Calculated properties

r²SCAN + SOC run on Fe6Zn2Ga (C2/m) finished: magnetocrystalline anisotropy K = 0.15 MJ/m³, magneto-crystalline anisotropy energy E_MCA = 0.017 meV per magnetic atom, magnetocrystalline anisotropy field μ₀H_A = 0.23 T, hardness parameter κ = 0.27, theoretical maximum energy product = 249 kJ/m³
r²SCAN + SOC run on VMnB4 (P6/mmm) finished: orbital magnetic moment of manganese with spins along c = 0.007 μB, orbital magnetic moment of manganese with spins along the a axis = -0.002 μB